At the r²SCAN-D4//ωB97X-D3(BJ) level, the gas-phase ion-pair formation e⁻ + BH2(CO) → BH2⁻ + CO⁺ + e⁻ (remark: not checked against measurements; a ground state's spin is unsure) shows a thermochemical threshold at 0 K of 15.95 eV.